Computed values

According to HISS, an interstitial O2 molecule in amorphous In-Ga-Zn oxide (In:Ga:Zn = 3:1:1) (at a site beside a void where it rests at charge 0 as a triplet O2 molecule, with O bonded to no metal, and O bonded to no metal) (remark: a learned potential made the glass; not checked against measurements, and a related check on crystals missed; one site in one model; includes a lasting rearrangement of the glass) has a charge-state transition level (0/2-) under the CBM of 0.48 eV, a charge-state transition level (0/1-) under the CBM of 0.72 eV and a charge-state transition level (1-/2-) under the CBM of 0.23 eV.
At the HSE level, O vacancy in a-InGaZnO₄ (structure 4, 168 atoms per cell) (remark: a learned potential made the glass; not checked against measurements; the RPA puts such levels lower in energy) shows a depth of the thermodynamic transition level ε(+2/0) below the CBM, using the most stable site for each charge of -0.24 eV.
At the HISS level, vacant O site in amorphous In–Ga–Zn oxide (In:Ga:Zn = 2:1:1) (structure 7, 171 atoms per cell) (remark: a learned potential made the glass; not checked against measurements) shows a depth of the thermodynamic transition level ε(+2/0) below the CBM, using the most stable site for each charge of -0.09 eV.
According to r²SCAN, N on O's site in amorphous In-Ga-Zn oxide (In:Ga:Zn = 4:1:1) (at an O site originally bonded to Ga at 1.82 Å, In at 2.11 Å, In at 2.17 Å) (remark: a learned potential made the glass; not checked against measurements, and a related check on crystals missed; the RPA puts such levels lower in energy; one site in one model) has a charge-state transition level (1+/1-) under the CBM of 0.43 eV.
At the HSE06 (relaxed in HSE06) level, interstitial H in a non-crystalline In-Ga-Zn mixed oxide (In:Ga:Zn = 2:2:1 by moles of metal) (averaged over samples) (remark: a learned potential made the glass; not checked against measurements; the RPA puts such levels lower in energy) shows an Ec − E(+1/-1) between the ground-state sites of the two charge states (q = -1: hydride only) of -0.79 eV.
At the HISS level, interstitial O in amorphous In2O3 (at a site where it rests at charge 0 as a peroxide ion, with O bonded to In at 2.24 Å, In at 2.37 Å, In at 2.47 Å, and O bonded to In at 2.28 Å, In at 2.29 Å, In at 2.31 Å) (remark: a learned potential made the glass; not checked against measurements, and a related check on crystals missed; a single hole may be bound too weakly; one site in one model) shows a charge-state transition level (0/1-) under the CBM of 0.47 eV, a charge-state transition level (1-/2-) under the CBM of 1.17 eV, an acceptor ionization energy (0/1-) of 2.60 eV and a charge-state transition level (1-/2-) referenced to the VBM of 1.90 eV.
According to HISS, interstitial O in a non-crystalline In-Ga-Zn mixed oxide (In:Ga:Zn = 1:1:2 by moles of metal) (at a site where it rests at charge 0 as a peroxide ion, with O bonded to Ga at 1.90 Å, In at 2.47 Å, and O bonded to Ga at 1.89 Å, Zn at 2.03 Å) (remark: a learned potential made the glass; not checked against measurements, and a related check on crystals missed; a single hole may be bound too weakly; one site in one model; includes a lasting rearrangement of the glass; a lower form of another sort isn't counted) has a charge-state transition level (1-/2-) under the CBM of 2.33 eV and a charge-state transition level (1-/2-) referenced to the VBM of 1.14 eV.
At the HISS level, vacant O site in amorphous In–Ga–Zn oxide (In:Ga:Zn = 1:3:2) (structure 1, 168 atoms per cell) (remark: a learned potential made the glass; not checked against measurements; corrected for the glass's own relaxation) shows a depth of the thermodynamic transition level ε(+2/0) below the CBM, using the most stable site for each charge of 0.09 eV.
According to HISS, substitutional N at the O site in a-InGaZnO with In:Ga:Zn = 5:1:6 (threefold O site in the pristine host, with Ga at 1.84 Å and In at 2.06 and 2.16 Å) (remark: a learned potential made the glass; not checked against measurements, and a related check on crystals missed; one site in one model) has a charge-state transition level (1+/1-) under the CBM of 1.36 eV and a charge-state transition level (1+/1-) referenced to the VBM of 1.76 eV.
According to r²SCAN, interstitial O in amorphous In-Ga-O with an In/Ga atomic ratio of 3/1 (peroxide site, bond lengths at q = 0: O(1)–Ga 2.07 Å, O(1)–In 2.25 and 2.61 Å, O(2)–In 2.05 and 2.19 Å) (remark: a learned potential made the glass; not checked against measurements, and a related check on crystals missed; the RPA puts such levels lower in energy; one site in one model) has a charge-state transition level (0/2-) under the CBM of 0.34 eV.
At the r²SCAN level, substitutional N at the O site in a-InGaZnO with In:Ga:Zn = 10:1:1 (O site originally coordinated by three In atoms at 2.07, 2.10 and 2.16 Å) (remark: a learned potential made the glass; not checked against measurements, and a related check on crystals missed; a single hole may be bound too weakly; one site in one model; in a larger cell the conduction band may take its electrons) shows a charge-state transition level (0/1-) under the CBM of -0.59 eV and an acceptor ionization energy (0/1-) of 1.69 eV.
At the r²SCAN level, interstitial H in amorphous In-Ga-O with an In/Ga atomic ratio of 1/1 (structure 7, 180 atoms per cell) (remark: a learned potential made the glass; not checked against measurements; the RPA puts such levels lower in energy) shows an Ec − E(+1/-1) between the ground-state sites of the two charge states (q = -1: hydride only) of -1.22 eV and a depth of the thermodynamic transition level ε(+1/-1) below the CBM, using the most stable site for each charge of -0.81 eV.
At the HSE06 (relaxed in HSE06) level, an O vacancy holding two H in amorphous Ga-Zn oxide (Ga:Zn = 1:1) (mean over sites) (remark: a learned potential made the glass; not checked against measurements; the RPA puts such levels lower in energy) shows a charge-state transition level (2+/0) under the CBM of 0.05 eV and a CTL (+2/0) depth from the CBM, including any downhill hop at each charge of 0.16 eV.
According to HSE, F on O's site in amorphous In-Zn oxide (In:Zn = 1:3) (at an O site originally bonded to In at 2.08 Å, In at 2.11 Å, Zn at 2.15 Å, In at 2.35 Å) (remark: a learned potential made the glass; not checked against measurements; one site in one model; in a larger cell the conduction band may take its electrons) has a charge-state transition level (1+/1-) under the CBM of -1.77 eV.
According to HSE06 (relaxed in HSE06), O-site F in amorphous Ga-Zn mixed oxide ([Ga]:[Zn] = 2:1) (O site originally coordinated by two Ga at 1.80 and 1.84 Å and one Zn at 2.13 Å) (remark: a learned potential made the glass; not checked against measurements; one site in one model; the ion has left its site, so it's more like an interstitial near a neutral vacancy) has a charge-state transition level (1+/1-) under the CBM of -0.12 eV.
According to r²SCAN, the +2 charge state of the peroxide created when holes self-trap in amorphous 3:1:2 In-Ga-Zn oxide (within a few Å of an O site at the valence band maximum, originally coordinated to three Zn (1.93, 1.95, 2.12 Å) and one In (2.22 Å)) (remark: a learned potential made the glass; not checked against measurements, and a related check on crystals missed; a single hole may be bound too weakly; one site in one model; the holes would rather be in the valence band) has a charge-state transition level (2+/1+) under the CBM of 1.34 eV and a charge-state transition level (2+/1+) referenced to the VBM of -0.24 eV.
At the HSE level, vacant O site in amorphous In–Ga–Zn oxide (In:Ga:Zn = 1:1:4) (1 In, 1 Ga and 1 Zn in the first coordination shell of the O site, averaged over 4 sites) (remark: a learned potential made the glass; not checked against measurements; the RPA puts such levels lower in energy; some of its traps are shallow in r2SCAN, and may ionise in a larger cell) shows a charge-state transition level (2+/0) under the CBM of -0.04 eV, a CTL (+2/0) depth from the CBM, including any downhill hop at each charge of -0.15 eV and a +2/0 transition level below the conduction band, with both charges kept at one site of -0.03 eV.
According to HSE06 (relaxed in HSE06), substitutional N at the O site in a-InGaZnO with In:Ga:Zn = 1:2:1 (O site with initial bond lengths O–Ga = 1.84 and 1.93 Å, O–In = 2.10 Å, O–Zn = 2.30 Å) (remark: a learned potential made the glass; not checked against measurements, and a related check on crystals missed; the RPA puts such levels lower in energy; one site in one model) has a charge-state transition level (1+/1-) under the CBM of 1.09 eV.
According to HISS, substitutional F at the O site in a-InGaZnO with In:Ga:Zn = 2:3:1 (O site originally coordinated by two Ga at 1.86 and 1.87 Å and one In at 2.30 Å) (remark: a learned potential made the glass; not checked against measurements; one site in one model) has a charge-state transition level (1+/1-) under the CBM of -0.26 eV.
At the r²SCAN level, substitutional F at the O site in a-InGaZnO with In:Ga:Zn = 3:2:1 (oxygen position formerly bound to one gallium (1.97 Å) and three indium atoms (2.12, 2.19, 2.22 Å)) (remark: a learned potential made the glass; not checked against measurements; one site in one model; in a larger cell the conduction band may take its electrons) shows a charge-state transition level (1+/1-) under the CBM of -1.52 eV.
According to HSE, Al replacing B next to a vacant N site in a free-standing h-BN monolayer (remark: the conduction band edge is a weakly bound state; such values missed their lab check) has a donor ionization energy (1+/0) of 3.96 eV and a charge-state transition level (0/1-) under the CBM of 1.31 eV.
According to HSE, substitutional N at the O site in a-InGaZnO with In:Ga:Zn = 2:1:3 (at an O site originally bonded to Ga at 1.86 Å, Zn at 1.95 Å, Ga at 1.95 Å) (remark: a learned potential made the glass; not checked against measurements, and a related check on crystals missed; the RPA puts such levels lower in energy; one site in one model) has a charge-state transition level (1+/1-) under the CBM of 0.71 eV.
According to HSE06 (relaxed in HSE06), interstitial H in a non-crystalline In-Ga-Zn mixed oxide (In:Ga:Zn = 2:1:2 by moles of metal) (averaged over samples) (remark: a learned potential made the glass; not checked against measurements; the RPA puts such levels lower in energy; some of its traps are shallow in r2SCAN, and may ionise in a larger cell) has a depth of the thermodynamic transition level ε(+1/-1) below the CBM, using the most stable site for each charge of -0.71 eV.
According to HSE, interstitial O in amorphous In-Zn-O with an In/Zn atomic ratio of 5/1 (at a site where it rests at charge 0 as a peroxide ion, with O bonded to Zn at 1.98 Å, Zn at 2.05 Å, In at 2.22 Å, and O bonded to Zn at 2.01 Å, In at 2.42 Å, In at 2.44 Å) (remark: a learned potential made the glass; not checked against measurements, and a related check on crystals missed; a single hole may be bound too weakly; one site in one model; includes a lasting rearrangement of the glass) has a charge-state transition level (1-/2-) under the CBM of 0.93 eV and a charge-state transition level (1-/2-) referenced to the VBM of 0.98 eV.